r2SCAN+rVV10 with HSE06 band edges run on tetragonal Ba2OTe (P4/nmm, #129), O antisite on the Te site (O_Te) finished: number of unpaired electrons (q = +1) = 1, number of unpaired electrons (q = 0) = 0.00